Formula & Case & Functional & Remark & Result \\
\hline
ZnO & Rh-for-Zn substitution (RhZn), charge +2, spin 1/2, about Cs symmetry, nucleus: O with 1 Rh at 1.93 Å and 3 Zn at 2.00 to 2.09 Å, 1.93 Å from the atom with the most spin, mean of 2 alike & DD-PBE0 on HSE06 geometries & - & ¹⁷O isotropic hyperfine coupling constant -34.3 MHz; uniaxial hyperfine constant b of the oxygen-17 nucleus (A∥ = a + 2b) -23.0 MHz; ¹⁷O NQCC 5.08 MHz; spin density integrated over the atom's Voronoi cell 0.129 electrons \\
Ga-Zn-O in the amorphous phase (Ga:Zn at. ratio 1:1) & O atom (bonded to 1 Ga and 3 Zn; 2.57 Å from the defect) at an O vacancy (charge 0; the missing O was bonded to 2 Ga and 2 Zn; nearest metals Ga at 1.2 Å, Ga at 1.6 Å, Zn at 2.4 Å, Zn at 2.4 Å and Zn at 3.4 Å) & HSE06 on r2SCAN geometries & such values missed their lab check; a learned potential made the glass & C_Q (e²qQ/h) of ¹⁷O -3.15 MHz \\